{"formula": "Na2FBr", "sg": "Pmmn", "case": "(100) in-plane biaxial strain of -0.8%", "xc": "PBE", "average volume per atom [Å^3/atom]": 20.0}
{"formula": "PbZnS2", "sg": "Cm", "xc": "LDA", "calculated band gap [eV]": 0.92}
{"formula": "metallic lithium (Li)", "sg": "Fm-3m", "xc": "optB88-vdW", "density of states N(E) averaged over approximately E_F ± 0.2 eV [states/eV per atom]": 0.492, "average Fermi velocity [10⁵ m/s]": 7.952, "G_VRH [GPa]": 5.51, "VRH Young's modulus [GPa]": 14.59, "elastic tensor component C11 [GPa]": 15.34, "elastic tensor component C12 [GPa]": 13.08, "expt.": "Li (bcc, Im-3m): shear modulus 4.24 GPa (298 K), Young's modulus 11.7 GPa"}
{"formula": "YLuAl2O6", "sg": "I-42m", "case": "at 5 GPa", "xc": "PBE", "calculated band gap [eV]": 3.83}